Simulation summary

1. β-Ga2O3, defect pair of a substitutional N impurity at the O site and a Ga monovacancy (N_O–V_Ga), mean bond lengths 1.84 Å to the 4 O neighbours of the Ga site and 1.87 Å to the 3 Ga neighbours of the O site, net magnetization 0 μB at charge -2 and 1 μB at charge -3: HSE06 (remark: one charge is never the lowest (negative U); a lower electronic state was found; the pair isn't bound at some charges; one vibration describes it poorly; from an extrapolated curve; such values missed their lab check) Huang–Rhys factor on the q = -3 potential energy surface, starting from the q = -2 structure 120
2. VSi2 (P6222), F migration by the interstitial mechanism, in the slowest direction, within the (001) plane: PBEsol + harmonic transition-state theory on rescaled r²SCAN geometries and vibrations (remark: not checked against measurements; most of the impurity would be trapped at vacancies, so a measured diffusivity would be lower; reaching this path from the most stable site may cost more) log10 of the diffusion coefficient in m²/s at 100 °C -13.7, log10 of the diffusion coefficient in m²/s at 400 °C -10.5, log10 of the diffusion coefficient in m²/s at 800 °C -9.0, apparent activation energy of the diffusion coefficient at 400 °C 0.54 eV, log10 of the diffusion pre-exponential factor D0 (m²/s) at 400 °C -6.4
3. In-Ga-Zn oxide (amorphous, 2:3:1 metal atomic ratio), O atom (bonded to 2 In and 1 Zn at 1.88 to 2.16 Å), non-defective cell, melt-quench realization 5: LAK on r²SCAN geometries (remark: such values missed their lab check; a learned potential made the glass) ¹⁷O C_Q 2.55 MHz
4. 1.56 at.% Be-substituted Si (Fd-3m, impurity density 7.7×10²⁰ cm⁻³), periodic dopants in the neutral charge state, lattice vectors of the r2SCAN-relaxed undoped host, spin-orbit effects omitted: HSE06 on r²SCAN geometries (remark: not checked against measurements) band velocity at EF normalised to the undoped value after correction for band folding by the dopant array 0.98, spectral weight of the unfolded band at the Fermi surface 71 %, Be character of the band at the Fermi surface 8.0 %, percentage contribution of the replaced atom to the undoped band at the Fermi level 1.6 %
5. sapphire (Al2O3), defect pair of a substitutional La impurity at the Al site and Cu at an interstitial site (La_Al–Cu_i), charge +1, atom: Al with 6 O at 1.81 to 2.11 Å and 1 Cu at 2.17 Å, 2.2 Å from the defect: HSE06 ΔSCF on r²SCAN geometries (remark: such values missed their lab check, which had only other elements) ΔEB(Al 2p) relative to the perfect crystal 0.27 eV
6. the reaction HCOOH* → COOH* + H* on Ru(10-15) precovered with 2.4 Me-amd per nm², 1.69 nm² cell, Me-amd: N,N'-dimethylacetamidinate: rev-vdW-DF2 (remark: not checked against measurements) ΔE_rxn (species adsorbed separately) -1.02 eV
7. zinc-blende GaAs (F-43m), O on As's site next to Sn on Ga's site, charge +1, spin 1/2, about C3v symmetry: PBEsol on HSE06 geometries (remark: this charge is never the stable one) sum of As atomic spin populations 0.44 electrons, sum of Ga atomic spin populations 0.17 electrons, sum of O atomic spin populations 0.09 electrons, sum of Sn atomic spin populations 0.31 electrons
8. a shorted capacitor of tetragonal (P4mm) KNbO3 (001) between Rh-ended RhAl(001) electrodes, 16 cation planes thick, ending in NbO2 below and KO above, CsCl-type RhAl strained to fit the film, abrupt single-domain model, polarized toward the top interface: r²SCAN+rVV10 (remark: not checked against measurements; the electrode is strained by up to 5.6%; sensitive to the k-mesh; carriers spilled into the film in r2SCAN+rVV10, so barriers and fields reflect a pinned band edge, not the interface) electric displacement at the centre of the film 35.5 μC cm⁻²